Calculated properties

compound, space group, functional, result
Sr2MnSbO6, "I4/m, tetragonal", PBE, formation enthalpy -2.2 eV atom⁻¹
palladium platinum bromide (PdPtBr4), "R-3, rhombohedral", HSE06+D3, net spin moment 0.0 μB per atom
NaB3O5, "Cc, monoclinic", r²SCAN, net spin moment 0.0 μB per atom
copper iridium sulfide (CuIrS3), "Cmc2_1, orthorhombic", r²SCAN, net spin moment 0.0 μB per atom